SiH3Cl* on Si-terminated RhSi(011) (MnP prototype, b < a < c) at a preadsorbed Cl coverage of 8.8 nm⁻² (cell cross-section 1.58 nm^2) was studied in rev-vdW-DF2, where its adsorbate Si–H bond length equals 1.49 angstrom and its adsorbate Si–Cl bond length equals 2.08 angstrom.